## Ba4RhAu [C2/m]
HSE06 results
lowest q = 0 optical phonon frequency ν_opt (minus sign if imaginary): 35.27 cm-1

## silica [I4₁/amd], -0.5% [100] uniaxial strain
PBEsol results
lowest q = 0 optical phonon frequency ν_opt (minus sign if imaginary): -34.77 cm-1
average high-frequency dielectric constant: 1.890
isotropically averaged refractive index n(λ → ∞): 1.375
experiment: unstrained SiO2 (amorphous): electronic permittivity = 2.13 (293 K, square of refractive index); unstrained SiO2 (phase not stated): refractive index = 1.55 (average index)

## MgIn2 [I4/mmm], +4.5% uniaxial strain along [110]
vdW-DF-cx results
lowest q = 0 optical phonon frequency ν_opt (minus sign if imaginary): 40.27 cm-1

## La2OsIrSi4 [Amm2]
SevenNet-0 (machine-learned potential) results
lowest q = 0 optical phonon frequency ν_opt (minus sign if imaginary): 57.68 cm-1

## CO2 [Pnma], at 4 GPa
LDA results
lowest q = 0 optical phonon frequency ν_opt (minus sign if imaginary): 69.74 cm-1

## molybdenum chromium niobium nitride (Mo₂CrNbN₄) [P3̄m1]
PBEsol results
lowest q = 0 optical phonon frequency ν_opt (minus sign if imaginary): 141.9 cm-1

## intermetallic NbRh₄Al [F4̄3m]
PET-OMat-S (machine-learned potential) results
lowest q = 0 optical phonon frequency ν_opt (minus sign if imaginary): -136.3 cm-1

## TiMoGe2Si2 [F222]
PET-OMat-S (machine-learned potential) results
lowest q = 0 optical phonon frequency ν_opt (minus sign if imaginary): 116.3 cm-1

## ordered Ta₀.₅Nb₀.₅C [P6̄m2], at 20 GPa
PET-OMAD-S (machine-learned potential) results
lowest q = 0 optical phonon frequency ν_opt (minus sign if imaginary): 170.2 cm-1

## Ni₂GeSe₄ [Fd3̄m]
HSE06 results
remark: doubtful: the run may have ended in a false, metastable or unconverged electronic or spin state
lowest q = 0 optical phonon frequency ν_opt (minus sign if imaginary): -97.48 cm-1

## BaLuTe₂Cl [P4/mmm]
PBEsol results
lowest q = 0 optical phonon frequency ν_opt (minus sign if imaginary): -26.70 cm-1

## TiAg4Cu5 [P3m1]
PET-OMat-S (machine-learned potential) results
lowest q = 0 optical phonon frequency ν_opt (minus sign if imaginary): 23.20 cm-1

## BaSnCl4 [P4/mmm]
GAM results
lowest q = 0 optical phonon frequency ν_opt (minus sign if imaginary): -66.56 cm-1
average high-frequency dielectric constant: 3.631
isotropically averaged refractive index n(λ → ∞): 1.905
birefringence (n_e − n_o): -0.056

## Mg₄NiRhPd₂Sb₄ [I222]
PET-OMat-S (machine-learned potential) results
lowest q = 0 optical phonon frequency ν_opt (minus sign if imaginary): 57.37 cm-1

## nickel phosphide (Ni₃P₂) [P4̄m2]
HSE06 results
lowest q = 0 optical phonon frequency ν_opt (minus sign if imaginary): 99.91 cm-1

## ordered Al₀.₅In₂.₅Zr₂ [P4/mmm]
PET-OMAD-S (machine-learned potential) results
lowest q = 0 optical phonon frequency ν_opt (minus sign if imaginary): -34.63 cm-1

## CuGaBr4 [I-4]
PET-MAD-S 1.6 (machine-learned potential) results
lowest q = 0 optical phonon frequency ν_opt (minus sign if imaginary): 49.38 cm-1

## zirconium vanadium sulfide (ZrVS₄) [P3̄m1]
rVV10 results
lowest q = 0 optical phonon frequency ν_opt (minus sign if imaginary): -155.3 cm-1

## TaAsSe [P4/nmm]
PBEsol results
lowest q = 0 optical phonon frequency ν_opt (minus sign if imaginary): 65.73 cm-1

## intermetallic Fe₅Co₅PtNi [Imm2]
MACE-MPA-0 (machine-learned potential) results
lowest q = 0 optical phonon frequency ν_opt (minus sign if imaginary): 95.12 cm-1

## Ti2Fe2RhPdAl2 [P-4m2]
PET-OMat-S (machine-learned potential) results
lowest q = 0 optical phonon frequency ν_opt (minus sign if imaginary): 139.0 cm-1

## intermetallic PdPt₂Ni₄ [C2/m]
PET-OMat-S (machine-learned potential) results
lowest q = 0 optical phonon frequency ν_opt (minus sign if imaginary): 82.82 cm-1

## Ba4SrPbN2Bi2 [Cmmm]
SOGGA results
lowest q = 0 optical phonon frequency ν_opt (minus sign if imaginary): -152.6 cm-1

## C₄H₂N₂O₄ [P2₁/c], at 1.5 GPa
rVV10 results
lowest q = 0 optical phonon frequency ν_opt (minus sign if imaginary): 95.60 cm-1

## γ-Ba₄Ta₂O₉ [P6₃/m], +1.2% [11̄00] uniaxial strain
PBEsol results
lowest q = 0 optical phonon frequency ν_opt (minus sign if imaginary): 37.69 cm-1
average high-frequency dielectric constant: 3.943
isotropically averaged refractive index n(λ → ∞): 1.986

## Ga2TeSe [P3m1]
PET-OMat-S+D3(BJ) (machine-learned potential) results
lowest q = 0 optical phonon frequency ν_opt (minus sign if imaginary): 20.02 cm-1

## intermetallic KGa₆ [Pm3̄m]
PET-OMAD-S (machine-learned potential) results
lowest q = 0 optical phonon frequency ν_opt (minus sign if imaginary): 44.50 cm-1

## intermetallic RuPtNiAl [F4̄3m]
HSE06 results
lowest q = 0 optical phonon frequency ν_opt (minus sign if imaginary): 100.8 cm-1

## manganese titanium gallium sulfide (Mn₂Ti₃GaS₈) [R3̄m]
PBEsol results
remark: not the ground state
lowest q = 0 optical phonon frequency ν_opt (minus sign if imaginary): 73.17 cm-1

## Li₃BrI₂ [Imm2]
PET-OMat-S (machine-learned potential) results
lowest q = 0 optical phonon frequency ν_opt (minus sign if imaginary): 41.99 cm-1

## ZnGa₂GeO₆ [P6̄m2]
MACE-MPA-0 (machine-learned potential) results
lowest q = 0 optical phonon frequency ν_opt (minus sign if imaginary): 65.91 cm-1

## CrCo3 [I4/mmm]
SevenNet-0 (machine-learned potential) results
lowest q = 0 optical phonon frequency ν_opt (minus sign if imaginary): 131.9 cm-1